Calculated properties

Q: What does r2SCAN give for intermetallic Rh2CdGa (P4/mmm)?
A: The Ga 4p orbital occupancy per atom is 2.1 and the mean energy of the filled gallium 4p states measured from the Fermi level is -3.96 eV.

Q: What does r2SCAN+rVV10 give for rubidium uranium neptunium selenide (Rb3UNp2Se6) (C2/m)?
A: The Np 5f orbital occupancy per atom is 4.2, the centroid of the occupied Np 5f PDOS (E_VBM = 0) is -1.08 eV, the Se 4p orbital occupancy per atom is 4.7 and the centroid of the occupied Se 4p PDOS (E_VBM = 0) is -3.31 eV.

Q: What does r2SCAN+rVV10 give for strontium silver silicide (Sr2AgSi) (R3m)?
A: The Ag 4d orbital occupancy per atom is 9.8, the mean energy of the filled silver 4d states measured from the Fermi level is -5.39 eV, the Si 3p orbital occupancy per atom is 4.0 and the mean energy of the filled silicon 3p states measured from the Fermi level is -1.90 eV.

Q: What does r2SCAN give for intermetallic SrLaAuZn (F-43m)?
A: The Zn 3d orbital occupancy per atom is 10 and the mean energy of the filled zinc 3d states measured from the Fermi level is -7.30 eV.

Q: What does r2SCAN give for intermetallic Nb2CuIn (P4/mmm)?
A: The In 5p orbital occupancy per atom is 2.4 and the mean energy of the filled indium 5p states measured from the Fermi level is -2.83 eV.

Task: estimate the r2SCAN result for Ba2Pd5Cu5 (Pmmm).
Answer: Ba 5p orbital occupancy per atom 6.0, mean energy of the filled barium 5p states measured from the Fermi level -13.10 eV, Pd 4d orbital occupancy per atom 9.6, mean energy of the filled palladium 4d states measured from the Fermi level -2.53 eV, Cu 3d orbital occupancy per atom 9.8 and mean energy of the filled copper 3d states measured from the Fermi level -2.48 eV

Q: What does r2SCAN+U give for Li8CoO6 (P63cm)?
A: The Co 3d orbital occupancy per atom is 6.7, the centroid of the occupied Co 3d PDOS (E_VBM = 0) is -5.47 eV, the O 2p orbital occupancy per atom is 5.3 and the centroid of the occupied O 2p PDOS (E_VBM = 0) is -1.78 eV.

Task: estimate the r2SCAN result for Y6SbP3Se2 (C2/m).
Answer: Y 4d orbital occupancy per atom 2.0, Sb 5s orbital occupancy per atom 1.5, mean energy of the filled antimony 5s states measured from the Fermi level -9.64 eV, Sb 5p orbital occupancy per atom 3.9, mean energy of the filled antimony 5p states measured from the Fermi level -2.63 eV and P 3p orbital occupancy per atom 4.0

Q: What does r2SCAN give for Nd3O3(PO4) (C2/m)?
A: The Nd 5d orbital occupancy per atom is 1.2, the centroid of the occupied Nd 5d PDOS (E_VBM = 0) is -1.94 eV, the P 3p orbital occupancy per atom is 1.0, the centroid of the occupied P 3p PDOS (E_VBM = 0) is -5.17 eV, the O 2p orbital occupancy per atom is 4.9 and the centroid of the occupied O 2p PDOS (E_VBM = 0) is -1.96 eV.

Q: What does r2SCAN give for lanthanum uranium sulfide (La10US16) (P-4)?
A: The S 3p orbital occupancy per atom is 4.6 and the mean energy of the filled sulfur 3p states measured from the Fermi level is -4.25 eV.

Task: estimate the r2SCAN result for intermetallic Zr6NiPb2 (P-62m).
Answer: Zr 4d orbital occupancy per atom 3.1, mean energy of the filled zirconium 4d states measured from the Fermi level -1.42 eV, Ni 3d orbital occupancy per atom 8.7, mean energy of the filled nickel 3d states measured from the Fermi level -2.57 eV, Pb 6s orbital occupancy per atom 1.4 and mean energy of the filled lead 6s states measured from the Fermi level -9.19 eV

Task: estimate the r2SCAN+rVV10 result for intermetallic Au2InBi2 (P6_3/mmc).
Answer: Au 5d orbital occupancy per atom 9.6, mean energy of the filled gold 5d states measured from the Fermi level -4.99 eV, In 5s orbital occupancy per atom 1.5, mean energy of the filled indium 5s states measured from the Fermi level -5.12 eV, In 5p orbital occupancy per atom 2.0 and mean energy of the filled indium 5p states measured from the Fermi level -3.38 eV

Task: estimate the r2SCAN result for Ho3CuSiSe7 (P6_3).
Answer: Ho 5d orbital occupancy per atom 1.8, Cu 3d orbital occupancy per atom 9.7, centroid of the occupied Cu 3d PDOS (E_VBM = 0) -1.82 eV, Si 3p orbital occupancy per atom 2.3, Se 4p orbital occupancy per atom 4.6 and centroid of the occupied Se 4p PDOS (E_VBM = 0) -2.70 eV

Task: estimate the r2SCAN result for CaIr2GeSi (I4mm).
Answer: Ir 5d orbital occupancy per atom 8.2, mean energy of the filled iridium 5d states measured from the Fermi level -3.44 eV, Ge 4s orbital occupancy per atom 1.5, mean energy of the filled germanium 4s states measured from the Fermi level -9.64 eV, Ge 4p orbital occupancy per atom 3.1 and mean energy of the filled germanium 4p states measured from the Fermi level -4.18 eV

Q: What does r2SCAN give for intermetallic W2Cr3Fe (R-3m)?
A: The W 5d orbital occupancy per atom is 4.9, the mean energy of the filled tungsten 5d states measured from the Fermi level is -2.77 eV, the Cr 3d orbital occupancy per atom is 5.2, the mean energy of the filled chromium 3d states measured from the Fermi level is -2.32 eV, the Fe 3d orbital occupancy per atom is 6.7 and the mean energy of the filled iron 3d states measured from the Fermi level is -2.92 eV.

Task: estimate the r2SCAN result for intermetallic LaMg6In6 (Immm).
Answer: In 5p orbital occupancy per atom 2.6 and mean energy of the filled indium 5p states measured from the Fermi level -2.60 eV

Q: What does r2SCAN+rVV10 give for Ba3As4P (Pnma)?
A: The P 3p orbital occupancy per atom is 3.3 and the mean energy of the filled phosphorus 3p states measured from the Fermi level is -5.08 eV.

Q: What does r2SCAN give for Mg2VIr3 (Cmmm)?
A: The V 3d orbital occupancy per atom is 3.8, the mean energy of the filled vanadium 3d states measured from the Fermi level is -3.53 eV, the Ir 5d orbital occupancy per atom is 8.3 and the mean energy of the filled iridium 5d states measured from the Fermi level is -3.48 eV.

Task: estimate the r2SCAN result for vanadium carbide (V2C) (P-3m1).
Answer: V 3d orbital occupancy per atom 3.8, mean energy of the filled vanadium 3d states measured from the Fermi level -2.32 eV, C 2p orbital occupancy per atom 3.3 and mean energy of the filled carbon 2p states measured from the Fermi level -4.48 eV

Task: estimate the r2SCAN result for Ca2Cu3AgSn4 (P-4m2).
Answer: Sn 5p orbital occupancy per atom 3.4 and mean energy of the filled tin 5p states measured from the Fermi level -2.75 eV

Task: estimate the r2SCAN result for Sc4GaGeO (Cmcm).
Answer: Ge 4s orbital occupancy per atom 1.4, mean energy of the filled germanium 4s states measured from the Fermi level -8.79 eV, Ge 4p orbital occupancy per atom 3.4, mean energy of the filled germanium 4p states measured from the Fermi level -2.50 eV, O 2p orbital occupancy per atom 4.9 and mean energy of the filled oxygen 2p states measured from the Fermi level -6.94 eV

Q: What does r2SCAN give for Sr2NiCu3Si2 (P3m1)?
A: The Ni 3d orbital occupancy per atom is 9.0, the mean energy of the filled nickel 3d states measured from the Fermi level is -1.89 eV, the Cu 3d orbital occupancy per atom is 9.8, the mean energy of the filled copper 3d states measured from the Fermi level is -3.68 eV, the Si 3p orbital occupancy per atom is 3.8 and the mean energy of the filled silicon 3p states measured from the Fermi level is -3.30 eV.

Q: What does r2SCAN give for YP3O9 (P21/m)?
A: The Y 4d orbital occupancy per atom is 1.1, the centroid of the occupied Y 4d PDOS (E_VBM = 0) is -3.18 eV, the P 3p orbital occupancy per atom is 1.1, the centroid of the occupied P 3p PDOS (E_VBM = 0) is -5.43 eV, the O 2p orbital occupancy per atom is 5.0 and the centroid of the occupied O 2p PDOS (E_VBM = 0) is -2.60 eV.

Task: estimate the r2SCAN result for AcOF (R-3m).
Answer: Ac 6d orbital occupancy per atom 1.0, centroid of the occupied Ac 6d PDOS (E_VBM = 0) -2.27 eV, Ac 5f orbital occupancy per atom 0.4, centroid of the occupied Ac 5f PDOS (E_VBM = 0) -1.82 eV, O 2p orbital occupancy per atom 4.7 and centroid of the occupied O 2p PDOS (E_VBM = 0) -1.03 eV

Q: What does r2SCAN give for intermetallic TiPtCu (Cmcm)?
A: The Ti 3d orbital occupancy per atom is 2.9, the mean energy of the filled titanium 3d states measured from the Fermi level is -2.56 eV, the Pt 5d orbital occupancy per atom is 8.9, the mean energy of the filled platinum 5d states measured from the Fermi level is -4.22 eV, the Cu 3d orbital occupancy per atom is 9.7 and the mean energy of the filled copper 3d states measured from the Fermi level is -3.34 eV.

Q: What does r2SCAN+U give for TlRa2Cu2CmO7 (Pmm2)?
A: The Tl 6s orbital occupancy per atom is 0.9, the centroid of the occupied Tl 6s PDOS (E_VBM = 0) is -5.54 eV, the Tl 6p orbital occupancy per atom is 0.8, the centroid of the occupied Tl 6p PDOS (E_VBM = 0) is -2.78 eV, the Cu 3d orbital occupancy per atom is 9.3 and the centroid of the occupied Cu 3d PDOS (E_VBM = 0) is -4.52 eV.

Task: estimate the r2SCAN+rVV10 result for Rh2AsTe (P4mm).
Answer: Te 5s orbital occupancy per atom 1.8, mean energy of the filled tellurium 5s states measured from the Fermi level -12.40 eV, Te 5p orbital occupancy per atom 3.9 and mean energy of the filled tellurium 5p states measured from the Fermi level -4.36 eV

Q: What does r2SCAN give for Y2MnIr3Ge4 (P-4m2)?
A: The Y 4d orbital occupancy per atom is 2.0, the mean energy of the filled yttrium 4d states measured from the Fermi level is -2.68 eV, the Mn 3d orbital occupancy per atom is 5.6, the mean energy of the filled manganese 3d states measured from the Fermi level is -3.00 eV, the Ir 5d orbital occupancy per atom is 8.1 and the mean energy of the filled iridium 5d states measured from the Fermi level is -3.11 eV.

Q: What does r2SCAN give for intermetallic YHf3Pd12 (P4/mmm)?
A: The Y 4d orbital occupancy per atom is 2.0, the mean energy of the filled yttrium 4d states measured from the Fermi level is -3.06 eV, the Hf 5d orbital occupancy per atom is 2.7, the mean energy of the filled hafnium 5d states measured from the Fermi level is -3.50 eV, the Pd 4d orbital occupancy per atom is 9.3 and the mean energy of the filled palladium 4d states measured from the Fermi level is -3.37 eV.

Q: What does r2SCAN give for intermetallic PdPt2Be3 (P-3m1)?
A: The Pd 4d orbital occupancy per atom is 9.2, the mean energy of the filled palladium 4d states measured from the Fermi level is -4.37 eV, the Pt 5d orbital occupancy per atom is 8.9 and the mean energy of the filled platinum 5d states measured from the Fermi level is -4.59 eV.

Task: estimate the r2SCAN+rVV10 result for lead indium bromide (Pb5InBr11) (C2/m).
Answer: Br 4p orbital occupancy per atom 5.4 and centroid of the occupied Br 4p PDOS (E_VBM = 0) -1.65 eV

Q: What does r2SCAN+U give for Ca2YWO6 (P21/c)?
A: The Y 4d orbital occupancy per atom is 1.3, the centroid of the occupied Y 4d PDOS (E_VBM = 0) is -4.88 eV, the W 5d orbital occupancy per atom is 3.2, the centroid of the occupied W 5d PDOS (E_VBM = 0) is -5.50 eV, the O 2p orbital occupancy per atom is 5.1 and the centroid of the occupied O 2p PDOS (E_VBM = 0) is -4.31 eV.